When K2SCl4Br2 in I4/mmm is calculated with PBEsol (remark: without LO-TO splitting), the maximum zone-center phonon frequency (no LO-TO splitting) is 346 cm^-1. When MnTe4V2 in Cm, monoclinic is calculated with PET-OMat-S (machine-learned potential) (remark: doubtful: it relaxed to a cell whose proportions differ from the given one's by over 8%; without LO-TO splitting), the maximum zone-center phonon frequency (no LO-TO splitting) is 225 cm^-1. When InPbSb in P63mc, hexagonal is calculated with MACE-MPA-0 (machine-learned potential) (remark: without LO-TO splitting), the maximum zone-center phonon frequency (no LO-TO splitting) is 106 cm^-1. We ran PBEsol on Al4Co2NiRu in Pmm2, orthorhombic (remark: without LO-TO splitting) and found that its maximum zone-center phonon frequency (no LO-TO splitting) is 414 cm^-1. When GaInSe2Te2Zn in C2, monoclinic is calculated with PBEsol (remark: without LO-TO splitting), the maximum zone-center phonon frequency (no LO-TO splitting) is 234 cm^-1. We ran PET-OMat-S (machine-learned potential) on Cr2GeSiV12 in Fm-3, cubic (remark: without LO-TO splitting) and found that its maximum zone-center phonon frequency (no LO-TO splitting) is 348 cm^-1. We ran PET-MAD-S 1.6 (machine-learned potential) on As2Bi2Nb3Ta in Cm, monoclinic (remark: without LO-TO splitting) and found that its maximum zone-center phonon frequency (no LO-TO splitting) is 266 cm^-1. When La2N3OTa in Immm, orthorhombic is calculated with HSE06 (remark: without LO-TO splitting), the maximum zone-center phonon frequency (no LO-TO splitting) is 658 cm^-1. When AlIn5P6 in P31m, trigonal is calculated with PET-MAD-S 1.6 (machine-learned potential) (remark: without LO-TO splitting), the maximum zone-center phonon frequency (no LO-TO splitting) is 402 cm^-1. We ran SevenNet-l3i5 (machine-learned potential) on FeGa12 in Im-3, cubic (remark: without LO-TO splitting) and found that its maximum zone-center phonon frequency (no LO-TO splitting) is 134 cm^-1. We ran MACE-MPA-0 (machine-learned potential) on FeRhZr2 in Fm-3m, cubic (remark: without LO-TO splitting) and found that its maximum zone-center phonon frequency (no LO-TO splitting) is 187 cm^-1. We ran rev-vdW-DF2 on montroydite (HgO) (ε_[100] = +1.5%, uniaxial) (remark: without LO-TO splitting) and found that its maximum zone-center phonon frequency (no LO-TO splitting) is 552 cm^-1. We ran r2SCAN+D3(BJ) on C31H16Br2N9 in P-1, triclinic (1.5 GPa) (remark: without LO-TO splitting) and found that its maximum zone-center phonon frequency (no LO-TO splitting) is 3294 cm^-1. When Al2GaP3 in P3m1, trigonal (ε_[0001] = -1.6%, uniaxial) is calculated with r2SCAN (remark: without LO-TO splitting), the maximum zone-center phonon frequency (no LO-TO splitting) is 460 cm^-1. When Pt2AgNiSi4 in Pm is calculated with MACE-MPA-0 (machine-learned potential) (remark: without LO-TO splitting), the maximum zone-center phonon frequency (no LO-TO splitting) is 363 cm^-1. We ran rVV10 on Hf2MnS3Se3 in Cm, monoclinic (remark: without LO-TO splitting) and found that its maximum zone-center phonon frequency (no LO-TO splitting) is 313 cm^-1. When AgCo3Cu3 in I4mm, tetragonal is calculated with EAM (force field) (remark: without LO-TO splitting), the maximum zone-center phonon frequency (no LO-TO splitting) is 295 cm^-1. In experiments on BeO (bromellite, P63mc), the highest zone-centre phonon is 1097 cm⁻¹ (Raman). When BeO in P42/mnm, tetragonal is calculated with Tersoff (force field) (remark: without LO-TO splitting), the maximum zone-center phonon frequency (no LO-TO splitting) is 1981 cm^-1. We ran PET-OMat-S (machine-learned potential) on P2Pt8Sb in C2/m, monoclinic (remark: without LO-TO splitting) and found that its maximum zone-center phonon frequency (no LO-TO splitting) is 363 cm^-1. When Al2CoNi in I4/mmm, tetragonal is calculated with EAM (force field) (remark: without LO-TO splitting), the maximum zone-center phonon frequency (no LO-TO splitting) is 316 cm^-1. We ran BEEF-vdW on Ac2LiOsSe6 in Fm-3m, cubic (remark: without LO-TO splitting) and found that its maximum zone-center phonon frequency (no LO-TO splitting) is 254 cm^-1. When CMgZr3 in Pm-3m, cubic is calculated with PBEsol (remark: without LO-TO splitting), the maximum zone-center phonon frequency (no LO-TO splitting) is 580 cm^-1. We ran PBEsol on AgAu3In2Sn3 in P3m1, trigonal (remark: without LO-TO splitting) and found that its maximum zone-center phonon frequency (no LO-TO splitting) is 151 cm^-1. We ran SevenNet-l3i5 (machine-learned potential) on Ba7Al3O2 in Cmmm (remark: without LO-TO splitting) and found that its maximum zone-center phonon frequency (no LO-TO splitting) is 191 cm^-1. We ran SevenNet-l3i5 (machine-learned potential) on As4In7Sb3 in R3, rhombohedral (remark: without LO-TO splitting) and found that its maximum zone-center phonon frequency (no LO-TO splitting) is 195 cm^-1. We ran MACE-MPA-0 (machine-learned potential) on As4MgO8 in P-1, triclinic (remark: without LO-TO splitting) and found that its maximum zone-center phonon frequency (no LO-TO splitting) is 700 cm^-1. When C6H7NO3 in P21/m (at 6 GPa) is calculated with rVV10 (remark: without LO-TO splitting), the maximum zone-center phonon frequency (no LO-TO splitting) is 3232 cm^-1. When CoMnMoTi in P4mm, tetragonal is calculated with PBEsol (remark: without LO-TO splitting), the maximum zone-center phonon frequency (no LO-TO splitting) is 291 cm^-1. When FeCo2PtN in P4/mmm is calculated with PBEsol (remark: without LO-TO splitting), the maximum zone-center phonon frequency (no LO-TO splitting) is 620 cm^-1. We ran MACE-MPA-0 (machine-learned potential) on Ga2In2Sb5Y in Immm, orthorhombic (remark: without LO-TO splitting) and found that its maximum zone-center phonon frequency (no LO-TO splitting) is 172 cm^-1. We ran LDA on RbSrRhF6 in F-43m (remark: without LO-TO splitting) and found that its maximum zone-center phonon frequency (no LO-TO splitting) is 582 cm^-1. When Ag15Cl3P4S16 in I-43d, cubic (biaxially strained by -3% in the (110) plane) is calculated with PBEsol (remark: without LO-TO splitting), the maximum zone-center phonon frequency (no LO-TO splitting) is 540 cm^-1.